Computed values

r²SCAN+rVV10 predicts that (Ca, Ge)-codoped w-AlN with Ca on 8.33% and Ge on 8.33% of cation sites (0 GPa, Al40Ca4Ge4N48 quasirandom supercell, single configuration) has a static permittivity perpendicular to c (at fixed strain) of 8.41 and a static permittivity along c (at fixed strain) of 9.89.